Task: estimate the r2SCAN+D4 result for Cd₂Cu₃Ga (space group No. 194) (remark: doubtful: it includes the strain energy of another functional's geometry).
Answer: formation energy per atom -0.08 eV atom⁻¹

Task: estimate the PBE0 result for Ba₃Mn₃Zn₃Se₈S (space group No. 8) (two solute atoms far from each other) (remark: not the ground state).
Answer: computed largest energy gap near the Fermi level 2.748 eV, computed occupied-unoccupied gap 2.748 eV, total magnetic moment per cell 30 μB and maximum atom-resolved spin moment 4.666 μB

Task: estimate the r2SCAN meta-GGA result for the InGa₃AlP₅ (010) surface (space group No. 8) (film thickness 5.9 Å).
Answer: surface energy γ 0.93 J/m2

Task: estimate the r2SCAN meta-GGA result for the In₂GaAs₃ (100) surface (space group No. 36) (film thickness 4.1 Å).
Answer: E_vac − E_VBM 5.56 eV

Task: estimate the r2SCAN meta-GGA result for Ga substituting for Al in YPd5Al2 (space group Fmmm) (1 in 8).
Answer: ΔE_sub 0.65 eV

Task: estimate the r2SCAN+SOC result for Cd substituting for Mg (14-fold site) in Ca2Mg3Y (space group P4/mmm) (1 in 12).
Answer: ΔE_sub -0.60 eV

Q: What does r2SCAN meta-GGA give for the La₂Ta₂O₅Se₂ (101) surface (space group No. 139) (film thickness 4.0 Å)?
A: The computed band-gap energy is 0.00 eV.

Task: estimate the r2SCAN meta-GGA result for the AgCu₃ (110) surface (space group No. 123) (film thickness 7.6 Å).
Answer: surface energy γ 1.37 J/m2

Task: estimate the r2SCAN meta-GGA result for bismuth substituting for cadmium (Bi_Cd) in NaTlCdTe₂ (space group No. 12) (site fraction 1/6).
Answer: ΔE_sub 1.76 eV

Task: estimate the HSE06+BSE result for CsBrClF (space group No. 186).
Answer: electron–hole binding energy of the lowest direct excitonic state 3.326 eV

Task: estimate the PBEsol+DMFT result for PdZnF₄ (space group No. 82) (remark: doubtful: the run may have ended in a false, metastable or unconverged electronic or spin state).
Answer: largest long-lived d-shell local moment in the paramagnetic state 1.842 μB and maximum equal-time d-shell moment 1.882 μB

Q: What does r2SCAN+D3(BJ)-ATM give for TiVO₄ (space group No. 51)?
A: The mean atomic volume is 11.1 Å^3/atom.

Q: What does r2SCAN meta-GGA give for magnesium substituting for aluminum (Mg_Al) in Mn₂CoAl (space group No. 216) (site fraction 1/8) (remark: doubtful: the run may have ended in a false, metastable or unconverged electronic or spin state)?
A: The total magnetic moment per cell is 63 μB and the maximum atom-resolved spin moment is 3.666 μB.

Q: What does rVV10 give for neutral interstitial sulfur (Sᵢ) in Hf₃PtS₄Te₄ (space group No. 10) (24-atom supercell)?
A: The electronic density of states near the Fermi level (within about 0.4 eV) is 0.269 states/eV per atom.

Q: What does r2SCAN+SOC give for the (110) surface of MoRu2Al (space group P4/mmm) (4.2 Å film) (remark: doubtful: it includes the strain energy of another functional's geometry)?
A: The surface energy γ is 2.53 J/m2.

Task: estimate the DFT (PBEsol) result for the (110) surface of Ru2PtCuAl2 (space group P4/mmm) (4.3 Å film) (remark: doubtful).
Answer: electronic density of states near the Fermi level (within about 0.2 eV) 0.788 states/eV per atom

Task: estimate the HSE12 result for the FrAlPo₂ (100) surface (space group No. 15) (film thickness 11.2 Å).
Answer: E_vac − E_VBM 4.76 eV

Task: estimate the DFT (PBEsol) result for zinc substituting for aluminum (Zn_Al) in TiMo₅Al₂ (space group No. 166) (site fraction 1/8).
Answer: electronic density of states near the Fermi level (within about 0.4 eV) 1.107 states/eV per atom

Q: What does HSE06 hybrid DFT give for the In₂GaPSb₂ (112̄0) surface (space group No. 156) (film thickness 4.4 Å)?
A: The E_vac − E_VBM is 5.38 eV.

Task: estimate the vdW-DF-C09 result for a nanosheet of ScCl (scandium monochloride) (space group No. 166) (2 monolayers).
Answer: vacuum work function 4.48 eV

Q: What does DFT (PBEsol) give for the Mn₂CoNi (100) surface (space group No. 119) (film thickness 7.0 Å) (remark: doubtful)?
A: The net magnetization is 0.91 Bohr magnetons per atom.

Q: What does DFT (PBEsol) give for FeNi2O4 (space group Fd-3m) (remark: doubtful)?
A: The near-EF spin polarization is -52.74 % and the maximum atom-resolved spin moment is 3.367 μB.

Task: estimate the r2SCAN meta-GGA result for the SrRuSi₃ (100) surface (space group No. 107) (film thickness 8.4 Å).
Answer: electronic density of states near the Fermi level (within about 0.2 eV) 0.496 states/eV per atom

Task: estimate the GAM result for the Co₂Pt₂Cu (010) surface (space group No. 44) (film thickness 7.2 Å).
Answer: vacuum work function 4.74 eV

Q: What does r2SCAN+SOC give for the SrCaNF (112̄0) surface (space group No. 160) (film thickness 9.0 Å)?
A: The conduction band minimum below the vacuum level is 1.68 eV.

Q: What does r2SCAN meta-GGA give for Mo2Sb3 (space group C2/m)?
A: The a-axis lattice constant is 14.53 Å, the b-axis lattice constant is 3.414 Å, the length of lattice vector c is 10.45 Å, the D_calc is 8.706 g/cm³, the average nearest-neighbor distance is 2.717 Å and the lattice angle β of the conventional cell is 124.9 degrees.

Task: estimate the r2SCAN+D3(BJ)-ATM result for the ordered Sr₀.₅Ca₀.₅Ag (110) surface (space group No. 123) (film thickness 5.3 Å).
Answer: electronic density of states near the Fermi level (within about 0.2 eV) 0.813 states/eV per atom

Task: estimate the v2-sregTM result for copper substituting for rhodium (Cu_Rh) in NbRh₃ (space group No. 221) (16.7% Cu-doped).
Answer: electronic density of states near the Fermi level (within about 0.4 eV) 0.549 states/eV per atom

Task: estimate the DFT (PBEsol) result for LaPbSbO₆ (space group No. 149).
Answer: mean atomic volume 14.8 Å^3/atom

Task: estimate the HISS+SOC result for the (100) face of Sb₂OS₂ (antimony oxysulfide) (space group No. 36) (film thickness 3.9 Å) (remark: doubtful: the cells may differ in a second way, such as a distortion that only some of them made, so their differences needn't come from the stated change).
Answer: computed Eg^dir 2.473 eV

Task: estimate the DFT (PBEsol) result for a neutral Sr interstitial in Sr2Ag2NiO2Se2 (space group I4/mmm) (36-atom cell) (remark: doubtful).
Answer: electronic density of states near the Fermi level (within about 0.4 eV) 0.257 states/eV per atom, total magnetic moment per cell 0.032 μB, maximum atom-resolved spin moment 0.576 μB and near-EF spin polarization -30.39 %

Q: What does HSEsol give for the InAl₄PSb₄ (100) surface (space group No. 82) (film thickness 9.6 Å)?
A: The computed Eg^dir is 0.990 eV.